LDA gives the (0001) face of Hf$_{3}$CaB$_{8}$ (P6/mmm) a γ$_{surf}$ of 1.91 J/m^2. r²SCAN gives the (4 1 1) face of KCs$_{3}$Ge (I-43m) a γ$_{surf}$ of 0.10 J/m^2.